With r2SCAN+rVV10, we obtain for atomic Br adsorbed on bare C54-TiSi2(001) (coverage 0.64 per nm²) (remark: the clean slab may have lower forms; the thin slab distorts; the surface is metastable, as it has a lower form; a bond of the surface opens) a min. d(Br–Ti), adsorbate Br to surface Ti of 2.65 Å.